Computed values

According to r2SCAN+rVV10, (1,3-cyclohexadiene)(p-cymene)ruthenium adsorbed on a full inhibitor layer of (dimethylamino)trimethylsilane (bound by SiMe3(NMe2) → SiC5H14N* + ½ H2; 1.9 per nm²) on bare Ru(0001) (1.57 nm² cell) has a shortest distance from the molecule's H to an inhibitor's H of 2.09 Å, a height of the precursor's Ru above the undisturbed layer's top heavy atom of 3.4 Å and a net Bader charge of the adsorbed molecule of 0.00 e.